PBEsol predicts that Ag4Cu4Bi3Sb (P-43m) has a bulk modulus B0 of 86 GPa.
r2SCAN predicts that monoclinic magnesium cadmium oxide MgCdO2 (C2/c) has a calculated minimum direct energy gap of 1.693 eV.
rVV10 gives orthorhombic nickel sulfide Ni2S (Cmcm) (keeping the Ni2Se lattice) a frequency of the lowest Γ-point optical mode (negative values denote imaginary frequencies) of 109.2 cm^-1.
SevenNet-l3i5+D3(BJ) (machine-learned potential) predicts that rhombohedral TiZn2GeO6 (R3) has a ΔEf of -1.99 eV/atom.
HSE06+D3 gives monoclinic HfTeHI (Cm) a V/N of 22.4 Å^3/atom.
PBEsol gives tetragonal ScYSb2O8 (I-4m2) a ΔEf of -2.19 eV/atom.
r2SCAN gives Nb8TaW3 (C2/m) a V/N of 17.4 Å^3/atom.
HSE06 predicts that hexagonal LaRuZn intermetallic (P-6m2) has a DOS near EF (about ±0.2 eV) of 0.377 states/eV per atom.
r2SCAN predicts that trigonal AlGa2P2Sb (P3m1) (under an applied pressure of 1.5 GPa) has a calculated band gap of 0.19 eV.
HSE06 gives orthorhombic Hg2Cd3S4Te (Imm2) a ΔEf of -0.53 eV/atom.
PBEsol gives rhombohedral Ge2Sn3 (R3m) ((0001) biaxial strain, ε∥ = +4.5%, ε⊥ = 0) (remark: without LO-TO splitting) an ω_max(Γ) of 202 cm^-1.
PBEsol gives Y2Si3Al3 (Pmmm) a DOS near EF (about ±0.2 eV) of 0.412 states/eV per atom.
evGW0@r2SCAN predicts that In2Ga2AlAs5 (R3m) has a calculated band gap of 0.95 eV.
PBEsol+SOC gives PtPdNi2 (Cmmm) a DOS near EF (about ±0.4 eV) of 1.564 states/eV per atom, a largest on-site spin moment of 0.714 Bohr magnetons and a maximum absolute m_orb over all atomic sites of 0.114 Bohr magnetons.
PBEsol gives hexagonal titanium telluride Ti2Te (P63/mmc) a V/N of 19.4 Å^3/atom.
GW (G₀W₀@PBEsol) predicts that tetragonal B3As2Sb (I-4m2) has a calculated minimum direct energy gap of 1.407 eV.
r2SCAN predicts that trigonal aluminum boride Al2B (P-3m1) has a DOS near EF (about ±0.2 eV) of 0.249 states/eV per atom.
HSE06 predicts that tetragonal LuMo5 intermetallic (P4/mmm) has a calculated band gap of 0.00 eV.
r2SCAN gives monoclinic Li2SrGeS2Se2 (C2) (ε_biax = +1% in the (001) plane) an elastic strain energy of 1.202 meV/atom and an average in-plane stress (σxx + σyy)/2 (tensile > 0) of 0.838 GPa.
HSE06 gives monoclinic SnZnCu2Se3Te (Cm) a ΔEf of -0.47 eV/atom.
PBEsol predicts that Mg3Sc3Pt2 (P-62m) (remark: doubtful) has a DOS near EF (about ±0.2 eV) of 0.729 states/eV per atom.
WC predicts that hexagonal vanadium gold copper carbide V4AuCuC2 (P-6m2) has a ΔEf of -0.34 eV/atom.
HISS+SOC gives tetragonal calcium cadmium germanide CaCdGe (P4/nmm) a calculated band gap of 0.00 eV.
PBEsol predicts that trigonal Ca4B2O6BrCl (P3m1) has a frequency of the lowest Γ-point optical mode (negative values denote imaginary frequencies) of -121.2 cm^-1, an average high-frequency dielectric constant of 3.232, a static refractive index n(0) averaged over directions of 1.798 and a refractive index difference ne − no of -0.038.